DFT results

Crystal & Space group & System & experimental value & Theory & Result \\
\hline
platinum (Pt) & Fm-3m & - & plasma energy = 6.6 eV (300 K, infrared Drude fit) & DFT (PBEsol) & density of states within about 0.2 eV of the Fermi level 1.784 states/eV per atom; mean Fermi velocity 4.312 10⁵ m/s; Drude plasma energy (mean over directions) 8.900 eV; resistivity times mean free path, ρλ (mean over directions) 3.443 10⁻¹⁶ Ω m² \\
W3Nb & Pm-3m & - & - & DFT (r2SCAN) & density of states within about 0.2 eV of the Fermi level 1.397 states/eV per atom; mean Fermi velocity 3.514 10⁵ m/s; Drude plasma energy (mean over directions) 7.419 eV; resistivity times mean free path, ρλ (mean over directions) 4.966 10⁻¹⁶ Ω m² \\
TiNb2N3 & P-6m2 & on the lattice of TiW2N3 & - & DFT (PBE) & density of states within about 0.2 eV of the Fermi level 0.394 states/eV per atom \\
VTa2N3 & P-6m2 & at the lattice parameters of Ta2NbN3 & - & DFT (r2SCAN) & density of states within about 0.2 eV of the Fermi level 0.059 states/eV per atom \\